At the r2SCAN meta-GGA level, Sc8Zr [Fmm2, orthorhombic] shows a shortest Sc–Sc bond length of 3.16 Å and a shortest Sc–Zr bond length of 3.18 Å. At the r2SCAN meta-GGA level, YSc3Pd8Sn4 [R-3m, rhombohedral] shows a shortest Sc–Pd bond length of 2.68 Å, a shortest Pd–Sn bond length of 2.77 Å and a shortest Y–Pd bond length of 2.98 Å. According to r2SCAN meta-GGA, La2Ni4RhGe3 [P-4m2, tetragonal] has a shortest Ni–Ge bond length of 2.39 Å, a shortest Ni–Rh bond length of 2.47 Å and a shortest La–Ni bond length of 3.12 Å. According to r2SCAN meta-GGA, Ni3Al2 [Fdd2, orthorhombic] has a shortest Ni–Al bond length of 2.39 Å.